BiSc2O2 (bismuth scandium oxide) (space group I4/mmm, no. 139) by isotropic Eliashberg theory in PBEsol -> superconducting T_c within the isotropic approximation to Eliashberg theory 0.6 K
Ni-Au-Bi compound NiAuBi2 (space group P-3m1, no. 164) by r2SCAN -> formation enthalpy -0.01 eV/atom